We ran r2SCAN meta-GGA on an In atom (bonded to 6 O; 2.08 Å from the defect) at an O vacancy holding one H (charge +1; as H on metal; the missing O was bonded to 1 In, 1 Ga and 2 Zn; nearest metals Ga at 1.9 Å, Zn at 2.0 Å, In at 2.1 Å, Zn at 2.6 Å and Ga at 3.5 Å) in non-crystalline InGaZnO₄ formed by cooling at 270 kelvin per picosecond (remark: such values missed their lab check, which had only other elements; a learned potential made the glass) and found that its quadrupole coupling C_Q of ¹¹⁵In is 272 MHz and its field-gradient asymmetry η is 0.84.